Simulation summary

Calculations on Fe8N7 [R3m] with r2SCAN meta-GGA yield a largest atom-resolved magnetic moment of 3.21 μ_B, a magnetization of 0.00 T and a magnitude of the spin polarisation of the Fermi-level density of states of 0.0 %.
With r2SCAN meta-GGA, we obtain for Al2Be3EuO7 [P1] a largest atom-resolved magnetic moment of 6.81 μ_B, a magnetization of 0.68 T and an energy of the lowest non-ferromagnetic order relative to the ferromagnetic state of 1 meV per magnetic atom.
With r²SCAN+rVV10, we obtain for Hf8B3Te6 [R-3m] (remark: the magnetic order is undecided) a largest atom-resolved magnetic moment of 0.19 μ_B, a magnetization of 0.03 T, a magnitude of the spin polarisation of the Fermi-level density of states of 14 % and an energy of the lowest non-ferromagnetic order relative to the ferromagnetic state of 3.8 meV per magnetic atom.
With r²SCAN+U, we obtain for Rb2CrI4Br [I4mm] (remark: the magnetic order is undecided) a largest atom-resolved magnetic moment of 2.94 μ_B, a magnetization of 0.10 T and an energy of the lowest non-ferromagnetic order relative to the ferromagnetic state of 0.0 meV per magnetic atom.
With r²SCAN+U, we obtain for FeNa2Cl4 [I41/amd] a largest atom-resolved magnetic moment of 3.63 μ_B, a magnetization of 0.00 T and an energy of the lowest non-ferromagnetic order relative to the ferromagnetic state of -4 meV per magnetic atom.
With r2SCAN meta-GGA, we obtain for Mn2CoBe3 [P63/mmc] a largest atom-resolved magnetic moment of 3.33 μ_B, a magnetization of 0.00 T, a magnitude of the spin polarisation of the Fermi-level density of states of 0.0 % and an energy of the lowest non-ferromagnetic order relative to the ferromagnetic state of -165 meV per magnetic atom.
Calculations on Sr2LaOsO6 [P-1] with r2SCAN meta-GGA yield a largest atom-resolved magnetic moment of 1.41 μ_B, a magnetization of 0.00 T and an energy of the lowest non-ferromagnetic order relative to the ferromagnetic state of -13 meV per magnetic atom.
Calculations on Co3O4H [Pm] with r²SCAN+U (remark: the magnetic order is undecided) yield a largest atom-resolved magnetic moment of 2.84 μ_B, a magnetization of 0.31 T and an energy of the lowest non-ferromagnetic order relative to the ferromagnetic state of -87 meV per magnetic atom.
With r²SCAN+U, we obtain for CrNiLiF6 [P42nm] a largest atom-resolved magnetic moment of 2.41 μ_B, a magnetization of 0.12 T and an energy of the lowest non-ferromagnetic order relative to the ferromagnetic state of -6 meV per magnetic atom.
With r2SCAN meta-GGA, we obtain for GdRhH2 [P4/mmm] a largest atom-resolved magnetic moment of 7.00 μ_B, a magnetization of 1.80 T, a magnitude of the spin polarisation of the Fermi-level density of states of 21 % and an energy of the lowest non-ferromagnetic order relative to the ferromagnetic state of 11 meV per magnetic atom.
With r²SCAN+rVV10, we obtain for Ti6NaCl16 [P-3m1] (remark: the magnetic order is undecided) a largest atom-resolved magnetic moment of 1.05 μ_B, a magnetization of 0.07 T, a magnitude of the spin polarisation of the Fermi-level density of states of 100 % and an energy of the lowest non-ferromagnetic order relative to the ferromagnetic state of -32 meV per magnetic atom.
Calculations on U2KO6 [Fm-3m] with r²SCAN+U (remark: the magnetic order is undecided) yield a largest atom-resolved magnetic moment of 0.91 μ_B, a magnetization of 0.08 T and an energy of the lowest non-ferromagnetic order relative to the ferromagnetic state of 0.0 meV per magnetic atom.